Computed values

We ran r²SCAN on Ca2SrBaTe8 (P422) and found that its volume per atom is 34.5 Å^3/atom.